Simulation summary

CmSi₃N₅ [P2₁2₁2₁] by r2SCAN shifted to the HSE06 gap => refractive index at 589 nm (along a) 2.19, refractive index at 589 nm (along b) 2.18, refractive index at 589 nm (along c) 2.17
LaCe3Ac4N8 [R-3m] by r2SCAN meta-GGA => site moments (Ce) 0.54 μB